compound  symmetry  case  theory  result
Bi3ScS6(11-20) surface  R-3, No. 148  -  r2SCAN+rVV10  surface energy 0.41 J m-2
ordered Sr0.75Ca0.25HfO3  Pm, No. 6  -  a fit to the RPA's screening (on r2SCAN's bands)  inverse range of the dielectric screening 1.43 Å⁻¹
Ti4SnC3  P63/mmc  (10-10) surface  r2SCAN  E_vac − EF 3.90 eV
B2 VRu  -  -  r2SCAN  bulk modulus K 250 GPa
Ir3Si2  P-3m1, No. 164  isolated Cr solute atom  r2SCAN  solution energy of Cr 0.19 eV; solution energy of Cr at the solubility limit 0.84 eV; volume change per Cr solute atom 1.8 Å^3
Ga4SnAs2Te(103) surface  I-42m, No. 121  -  r2SCAN+rVV10  E_vac − E_VBM 4.79 eV
CaAu2Al3(11-3) surface  C2/m, No. 12  -  the study of adsorption in HSE06+D4 (starting from r2SCAN's structures)  E_ads of OH (HSE06+D4) -1.74 eV; energy change on chlorine adsorption using the HSE06 hybrid functional with Grimme's D4 dispersion -1.90 eV; HSE06+D4 adsorption energy difference ΔE_Cl* − ΔE_OH* -0.16 eV
NaGaGeS4  P21/c, No. 14  -  r2SCAN+rVV10  formation enthalpy -0.80 eV per atom